Simulation summary

crystal; symmetry; functional; remark; magnetic moment [μB per atom]
Hf2O3(CO2)3(CO3); P21/c; r2SCAN+rVV10; -; 0.00
Y2Ca3Sb4; P4_1; r2SCAN; -; 0.00
UBi2O6; P-3m1; r2SCANh; -; 0.00
CrBiGeO5; P2_1/c; r2SCAN+U+rVV10; the magnetic order is undecided; 0.38
GeS2; C2/c; r2SCAN+rVV10; -; 0.00
Be3Sb2P4; P1; r2SCAN+rVV10; -; 0.00
LiO2; Cccm; HSE06; -; 0.00
AlBeB; F-43m; r2SCAN; -; 0.00
LiVCo2; Fm-3m; r2SCAN; -; 0.00
PdGeAs2; P212121; r2SCAN+rVV10; -; 0.00
Zr3InN5; Cm; r2SCAN; -; 0.00
Fe3Ga4Al3; Im-3m; r2SCAN; -; 0.16
W2Cr2ScO3F9; R32; r2SCAN+U; -; 0.00
Sc2B3N5; C2; r2SCAN; -; 0.00
Fe18Al20Si; P2/m; r2SCAN; -; 0.00
MnBeO3; R-3; r2SCAN+U; -; 0.00